Bi₂O₂(SO₃) [Aem2] by r2SCAN+rVV10 => depth of the self-trapped electron's level 1.77 eV, electron self-trapping energy 0.51 eV, self-trapping energy of an electron on a metal or metalloid 0.51 eV
Ca₂LaTaO₆ [Pc] by r2SCAN => depth of the self-trapped electron's level 1.71 eV, electron self-trapping energy 0.62 eV, depth of the level of an electron self-trapped on Ta 1.71 eV
InNbO4 [P2/c] by r2SCAN => depth of the self-trapped electron's level 0.78 eV, electron self-trapping energy 0.21 eV, self-trapping energy of an electron on a metal or metalloid 0.21 eV
La₂Zr₂O₇ [Fd-3m] by r2SCAN => depth of the self-trapped electron's level 2.26 eV, electron self-trapping energy 0.87 eV, depth of the level of an electron self-trapped on Zr 2.26 eV
scheelite-type BaMoO₄ by r2SCAN => depth of the self-trapped electron's level 1.96 eV, electron self-trapping energy 0.88 eV
K₂TiO₃ [Cmcm] by r2SCAN => depth of the self-trapped electron's level 1.58 eV, electron self-trapping energy 0.59 eV, self-trapping energy of an electron on a metal or metalloid 0.59 eV
Sn₃GeO₅ [P2₁] by r2SCAN => depth of the self-trapped electron's level 1.06 eV, electron self-trapping energy 0.05 eV
Sr₄Zr₃TiO₁₂ [P-1] by r2SCAN => depth of the self-trapped electron's level 1.01 eV, electron self-trapping energy 0.29 eV, self-trapping energy of an electron on a metal or metalloid 0.29 eV
zircon-type ScVO₄ by r2SCAN => depth of the self-trapped electron's level 1.03 eV, electron self-trapping energy 0.17 eV